{"compound": "CoGeTe", "space_group": "Pbca, orthorhombic", "system": "V_{Co} (q = 0), 24-atom cell", "experiment": "undoped CoGeTe (orthorhombic, Pbca): band gap = 0.6 eV (approximate)", "method": "LC-ωPBE", "calculated maximum bandgap in the neighbourhood of the Fermi energy [eV]": 0.609, "calculated energy of the lowest unoccupied state relative to the highest occupied state [eV]": 0.000}
{"compound": "Cs5HF4", "space_group": "I4/m, tetragonal", "method": "HSE12s", "calculated band gap Eg [eV]": 4.46}
{"compound": "YPd8Ga4", "space_group": "C2/m, monoclinic", "system": "Pd_{i} (q = 0), 26-atom cell", "method": "DFT-r2SCAN", "largest host-atom relaxation distance [Å]": 1.051}
{"compound": "MgCd2Hg2S5", "space_group": "Imm2", "method": "DFT-HSE06", "calculated band gap Eg [eV]": 1.53}